Calculated properties

With r2SCAN, we obtain for Zn replacing Ga adjacent to B replacing Ga in gallium arsenide (GaAs) (defect charge -1, Cs point symmetry) an average distance between the defect B and its 4 neighbouring As atoms in a supercell of 64 lattice sites sampled at a single k-point of 2.177 Å and a net spin magnetic moment of 0 μ_B.